Calculated properties

CaMgSn2O6 (Imm2); rigid-ion Morse (force field) (remark: doubtful: the cell and its end members may not have kept one structure); energy of mixing from CaSnO3 and MgSnO3 in the Imma structure: 21.02 meV/atom